Computed values

Compound, Space group, Theory, Result
Ti2WAl, I4/mmm, r2SCAN, E_form -0.27 eV atom⁻¹
CoBr₂Cl₂, #164, HSE06, computed band gap 1.30 eV
MoO(OH)2·H2O, Pc, r²SCAN+U+rVV10, maximum on-site magnetic moment 0.96 μB; saturation magnetic polarisation Js 0.00 T; FM stabilisation energy against the most favourable competing order -10 meV per magnetic atom
Rb₂(OH)₂·H₂O, #8, r²SCAN+rVV10, magnetic moment per atom 0.00 Bohr magnetons per atom
titanium pyroarsenate, #5, r²SCAN+D4, magnetic moment per atom 0.00 Bohr magnetons per atom
Ti₂GeO₆, #12, HSE06, E_form -2.66 eV atom⁻¹
RbAg2PO4, I-42m, "HSE06, on the structure from HSE06", optical dielectric constant ε∞ calculated with HSE06 3.10
FeRh₂Se₄, #12, r2SCAN, E_form -0.44 eV atom⁻¹